First-principles data

[DFT-HSE06] Zr4Ti3N7 [No. 2], Bi at the Ti position (site 2 of 2), substituted fraction x = 1/6: energy of substitution = 8.28 eV
[rev-vdW-DF2] ordered Hf0.8Zr0.2S2 [No. 12], 2D sheet, 2-layer-thick film: cleavage energy E_cl = 0.35 J m⁻²
[DFT-PBEsol] AgSbS [Pnma], (100) surface, 18.5 Å film: surface energy σ = 0.27 J m⁻²
[HSEsol] SmCuSi [No. 194]: D(E) averaged from about 0.2 eV below to about 0.2 eV above E_F = 0.491 states/eV per atom, spin polarization near the Fermi level = 71.84 %, highest spin magnetic moment among all atomic sites = 5.148 Bohr magnetons
[DFT-r2SCAN] HfZr7Pt2Cu2 [No. 8] (remark: doubtful: the cells may differ in a second way, such as a distortion that only some of them made, so their differences needn't come from the stated change): E_mix (ref. Hf4PtCu and Zr4PtCu, both Cmmm) = 0.287 meV/atom
[DFT-PBEsol] Cr3B2 [P4/mbm], (101) surface, 7.6 Å film (remark: doubtful: the cells may be in different spin or electronic states, so their differences needn't come from the stated change): work function = 4.27 eV
[DFT-r2SCAN] FeCo3Ga4 [No. 123], Hg at the Ga position (next to 4 Co and 4 Fe), substituted fraction x = 1/16: D(E) averaged from about 0.4 eV below to about 0.4 eV above E_F = 0.526 states/eV per atom, spin polarization near the Fermi level = -12.17 %, total spin magnetic moment of the cell = 17.24 Bohr magnetons, highest spin magnetic moment among all atomic sites = 2.774 Bohr magnetons
[PET-OMat-S+D3(BJ) (machine-learned potential)] AlSnO3 [No. 162], Ge at the Al position, substituted fraction x = 1/6: energy of substitution = 3.34 eV